DFT results

With LDA, we obtain for Hg2SeTe (space group R3m) a density of electronic states g(E) within roughly 0.2 eV on either side of the Fermi level of 0.462 states/eV per atom and a Fermi velocity averaged over the Fermi surface of 5.338 10⁵ m/s.

Calculations on intermetallic V2MoRu (space group Fm-3m) with vdW-DF2 yield a density of electronic states g(E) within roughly 0.2 eV on either side of the Fermi level of 0.656 states/eV per atom.